Sr2Pd6As in C2/m, No. 12 | r²SCAN | elastic constant (C46): -7.8 GPa
LaPaTe4 in P21/m | r2SCAN+rVV10 | energy of formation: -1.32 eV per atom
Yb2ZnS4 in Pnma | r²SCAN | states at the Fermi level per eV per atom of its element (Yb 5d): 0.014 | states at the Fermi level per eV per atom of its element (Yb 4f): 0.77 | states at the Fermi level per eV per atom of its element (Zn 3d): 0.010 | states at the Fermi level per eV per atom of its element (S 3p): 0.12
Co3Mn3Sn2O16 in Cm | r2SCAN+U | distance to the next valence band of its spin: 0.01 eV
LaGe3 in R-3m, No. 166 | r²SCAN | width of hyperbolic range: 0.00 eV | mean interband ε2 from 800 to 2500 nm: 57
Li2CaNpBr8 in P-1 | r2SCAN+U | energy of formation: -1.81 eV per atom
Ra4Mn3AmO12 in R-3m, No. 166 | r2SCAN+U | volume: 14.5 Å³ per atom
BiCu3O6 in Cmmm | r²SCAN | magnetisation: 0.42 T | spin polarisation at Fermi level: -96 %
Ni5Rh5Ir2 in C2/m | r²SCAN | net moment: 0.48 μB per atom
CaNi2GeSi in I4mm, No. 107 | r²SCAN | wavelength (dip in reflectance): 470 nm | reflectance (dip in reflectance): 38 %
MnPd4In in C2/m, No. 12 | r²SCAN | elastic constant (C46): -4.6 GPa
Na4AgBr5 in R-3m, No. 166 | r2SCAN+rVV10 | calculated least direct gap: 3.26 eV